DFT results

Crystal, Symmetry, observed, Theory, Remark, Calculated band gap in the presence of spin-orbit coupling [eV]
CaNaFr₂F₆, No. 225, -, r²SCAN, -, 0.00
Cm₂SeCl₄, No. 15, -, r2SCAN+rVV10, -, 2.47
skutterudite Ru₄PrSb₁₂, -, "band gap 0 eV (filled skutterudite, a metal, no gap)", r²SCAN, 4f levels left out, 0.00
IrMgCa, No. 189, -, r²SCAN, -, 0.00